r2SCAN meta-GGA gives an isolated sheet of ordered W0.5Mo0.5O3 (remark: doubtful) an electron affinity of 7.8 eV.